{"formula": "reaction (Cp)* → cyclo[CCHCHCHCH]* + H* on Si-terminated C49-TiSi2(021) (axes a < c < b)", "xc": "rev-vdW-DF2", "remark": "this method missed its lab check", "activation barrier from the adsorbed reactant [eV]": 0.86}
{"formula": "nickel-doped HfO2 in the polar Pca2_1 phase, Ni on 9.38% of cation sites with compensating V_O on 4.69% of O sites", "case": "σ = 0, single SQS configuration, Hf29Ni3O61", "xc": "r2SCAN+rVV10", "effective coordination number of Ni": 4.9, "mean bond length of Ni [Å]": 2.052, "effective coordination number of Hf": 6.5, "mean bond length of Hf [Å]": 2.119, "effective coordination number of O": 3.4, "mean bond length of O [Å]": 2.115}
{"formula": "ZrO2:(La,F) in the polar Pca2₁ phase, 12.5% cation-site La and 6.25% anion-site F", "case": "σ = 0, single SQS configuration, Zr28La4O60F4", "xc": "r2SCAN+rVV10", "mean static permittivity (at fixed strain)": 25.4, "static permittivity along the long axis a (at fixed strain)": 21.9, "static permittivity along b (at fixed strain)": 26.3, "static permittivity along the polar axis c (at fixed strain)": 28.0}
{"formula": "regular silicon-silicon bond near the interface of SiO2 with (001) silicon (structural model 3)", "case": "1.6 Å on the silicon side of interface no. 1", "xc": "r²SCAN", "remark": "one site in one model; shallow levels aren't counted", "stable charge across the gap of Si [e]": 0.00}
{"formula": "a free-standing (010) film of 6 cation layers cut from antipolar orthorhombic (Pbca) ZrO2", "case": "indexed on a 10.1 × 5.3 × 5.1 Å cell, at +3% biaxial strain, bare", "xc": "one-shot HSE06 on r2SCAN+rVV10 orbitals and geometries", "remark": "not checked against measurements; it may have no barrier to the lower form; only metastable; the k-mesh can miss a band edge", "electron affinity (from the bulk band edge, mean of both faces) [eV]": 3.61}
{"formula": "loss of one O atom from adsorbed CHCHCHO to the Cu(111) surface, leaving CHCHCH* and O*", "xc": "RPBE//rev-vdW-DF2", "activation barrier from the adsorbed reactant [eV]": 1.81}
{"formula": "cyclo[C(CHCH3)CCCHCH] adsorbed on Si-terminated NiSi2(111)", "xc": "rev-vdW-DF2", "net Bader charge on the adsorbate [e]": -2.32, "work function change on adsorption (one adsorbate per 1.15 nm²) [eV]": -0.40, "highest harmonic wavenumber of the adsorbate [cm-1]": 3120}
{"formula": "Ru", "sg": "P63/mmc, no. 194", "case": "molybdenum as a solute on the (0001) face, Mo substituting for a surface Ru atom at the foot of the close-packed A step (square microfacet), one per 8.1 Å of step, unreconstructed vicinal (01-19) surface, alternating A and B steps, mean terrace width 10.5 Å", "xc": "r2SCAN+rVV10 on rescaled PBEsol geometries", "magnetic moment of Mo [μB]": 0.0}
{"formula": "WO2 adsorbed on Si-terminated tetragonal WSi2(112)", "xc": "rev-vdW-DF2", "remark": "this method missed its lab check; the surface itself rearranges", "adsorption energy (negative if bound) [eV]": -5.90, "formation energy (against W(s), H2O(g) and H2(g)) [eV]": -1.58}
{"formula": "the gas-phase dissociative electron attachment e⁻ + SiHEt3 → SiEt3⁻ + H", "xc": "r2SCAN-D4//ωB97X-D3(BJ)", "remark": "not checked against measurements", "thermochemical threshold energy at 0 K [eV]": 2.96}
{"formula": "O_i in a-In-Ga-Zn-O (In:Ga:Zn = 1:2:1)", "case": "at a site where it rests at charge 0 as a peroxide ion, with O bonded to Ga at 1.91 Å, Zn at 1.94 Å, and O bonded to Ga at 1.87 Å, Fermi level at the conduction band minimum, against ½O2", "xc": "r²SCAN", "remark": "a learned potential made the glass; not checked against measurements, and a related check on crystals missed; a single hole may be bound too weakly; one site in one model", "formation energy (charge -1) [eV]": -0.24}
{"formula": "dissociation of gaseous SnH2(C2H4) into SnH2 and C2H4", "xc": "B2GP-PLYP-D3(BJ)//ωB97X-D3(BJ)", "remark": "not checked against measurements", "bond dissociation energy at 0 K [eV]": 0.57}